DFT results

Compound & Space group & System & Functional & net magnetic moment μ [μB per atom] \\
\hline
hexagonal Th$_{2}$CoAu$_{3}$ & P$\bar{6}$m2, no. 187 & - & r²SCAN+rVV10 & 0.23 \\
monoclinic CoCuTe$_{3}$ & C2/m, no. 12 & (001) in-plane biaxial strain of +2% & rev-vdW-DF2 & 0.14 \\
AuMnC2O6 & R-3 & at 10 GPa & LDA & 0.40 \\
rhombohedral Fe$_{3}$SnGe & R3m, no. 160 & - & GGA-PBE & 1.19 \\